DFT results

Fe4Pd5 in I4/mmm by MACE-MPA-0 (machine-learned potential) => C44 95.39 GPa, ν_VRH 0.323, longitudinal sound speed in the polycrystalline material 5.041 km/s, polycrystalline transverse sound velocity 2.579 km/s, θD from the mean sound velocity 355.4 K
Ir3CoSi2 in Pmc21, (110) surface, 3.5 Å film by HSE06 hybrid DFT => DOS within ~0.2 eV of EF 0.438 states/eV per atom, spin polarization near the Fermi level 19.21 %, maximum local spin moment 2.305 μB
RhIn2 in Fm-3m by DFT (PBEsol) => bulk modulus K 109 GPa
SrTiNiAs2 in I-4m2, (100) surface, 3.9 Å film by HSEsol => theoretical energy gap 1.35 eV
InAl2 in P-3m1, #164 by DFT (PBEsol) => DOS within ~0.2 eV of EF 0.425 states/eV per atom, mean Fermi velocity ⟨vF⟩ 13.04 10⁵ m/s
La3Al3Si in Imm2, (010) surface, 11.0 Å film by r2SCAN meta-GGA => mean nearest-neighbour distance 2.800 Å, slab thickness between the outermost nuclei 9.011 Å, shortest interatomic distance 2.471 Å
NiAu in P4/nmm, #129, (101) surface plane, 10.4 Å film by r2SCAN meta-GGA => magnetic moment per atom 0.40 Bohr magnetons per atom
Ba2Nb2O7 in C2/m, #12, (110) surface plane, 12.4 Å film by HSE06 hybrid DFT => VBM depth below vacuum 7.11 eV